When Ti on Si's site near the interface of SiO2 on the polar faces of 4H-SiC (1.3 Å into the 4H-SiC from interface 2, the C face, (000-1), of 4H-SiC against SiO2, at a site bonded to 4 C) is calculated with HSE06 (remark: one site in one model; its depth differs with its charge; this method missed its lab check), the one third of the trace of the 47Ti hyperfine tensor A, atom with the most spin, charge state -3 is 25.3 MHz.